First-principles data

Calculations on L12 Ni3Pd (Pm-3m) with rVV10 (remark: without LO-TO splitting) yield a top zone-centre optical mode of 259 cm-1.
With HISS, we obtain for Al₃N₇Sc₄ (No. 160) a calculated bandgap energy of 1.9 eV.
With GGA-PBEsol, we obtain for CdHgLaSc (No. 216) a bulk modulus K of 64 GPa.
Calculations on Ru₂Si (No. 225) with GGA-PBEsol yield a lowest Γ-point phonon frequency excluding acoustic modes (imaginary reported as negative) of 190.4 cm-1.
Calculations on CGe₂Sn (No. 160) (under an applied pressure of 6 GPa) with HSEsol yield a calculated bandgap energy of 0.0 eV.
With GGA-PBEsol, we obtain for InNiTi (No. 189) a C33 of 145.5 GPa, a C44 of 90.94 GPa, a highest Γ-point phonon frequency of the simulation cell of 256.1 cm-1, a VRH Poisson's ratio of 0.336, a longitudinal sound velocity vl (polycrystalline) of 5.138 km/s and an aggregate shear-wave velocity VS of 2.551 km/s.
Calculations on In2AlP3 (P3m1) with GGA-PBEsol yield a volume of 24 Å³/atom.
Calculations on CaRuSn (No. 129) with GGA-PBEsol yield a C33 of 87.88 GPa, a C44 of 18.25 GPa, a ħω_p (directional average) of 2.093 eV, a free-carrier plasma energy in the ab plane of 2.419 eV, an intraband plasma frequency ωp (E ∥ c) of 1.198 eV and an orientationally averaged ρλ figure of merit of 39.25 10⁻¹⁶ Ω m².
With CAM-B3LYP, we obtain for BiLaRb₂S₃Te (No. 6) a highest Γ-point phonon frequency of the simulation cell of 255.7 cm-1 and an enthalpy of mixing ΔH_mix from the P2/m end members Rb₂LaBiTe₄ and Rb₂LaBiS₄ of 7.766 meV per atom.
With r2SCAN+D3(BJ), we obtain for SSe₅Zn₆ (No. 157) an orientationally averaged electronic relative permittivity εr,∞ of 6.144, a direction-averaged n(0) of 2.479 and a refractive index difference ne − no of 0.025.
With GGA-PBEsol, we obtain for Ga₂S₃ (No. 60) a lowest Γ-point phonon frequency excluding acoustic modes (imaginary reported as negative) of 77.32 cm-1.
Calculations on Se₂SnTe₂Zn₂ (No. 3) (under an applied pressure of 6 GPa) with N12 yield a lowest Γ-point phonon frequency excluding acoustic modes (imaginary reported as negative) of 44.55 cm-1.